According to r²SCAN, O_i in low cristobalite (SiO2) has an E_bind (single O interstitial) of -1.67 eV, a partial atomic volume of a single added O atom of 34.2 Å^3 and a change in total magnetization of the cell upon insertion of one O atom of 0.00 μB.